Computed values

tetragonal KCs2OI (space group P4/mmm) / PBEsol+D4 (remark: doubtful: the cell and its end members may not have kept one structure) / mixing energy relative to K3OI and Cs3OI in the Pm-3m structure 10.72 meV per atom